{"formula": "Ir_2 on NH-terminated TiN(111), NH filling every site of the next N layer", "xc": "r2SCAN+rVV10", "remark": "an idealized termination; this method missed its lab check; reactions weren't searched for, so a lower one may exist", "ΔE (surface-bond-breaking vs lowest-energy intact configuration) [eV]": -2.83}
{"formula": "adsorbed Mg3 cluster on the basal plane of monolayer 1T-PtSe2", "xc": "r2SCAN+rVV10", "remark": "this method missed its lab check; reactions weren't searched for, so a lower one may exist", "ΔE (surface-bond-breaking vs lowest-energy intact configuration) [eV]": -4.29}